Calculated properties

At the r2SCAN meta-GGA level, an intact O2 molecule in the interstitial space of amorphous In–Ga–Zn oxide (In/Ga/Zn = 2/1/3) (EC − EF = 0 eV, reference: O2(g)) (remark: a learned potential made the glass; not checked against measurements, and a related check on crystals missed; without dispersion) shows a std. dev. of E_form over sites bordering voids at charge 0 of 0.48 eV and a std. dev. of E_form over sites bordering voids at charge -1 of 0.34 eV.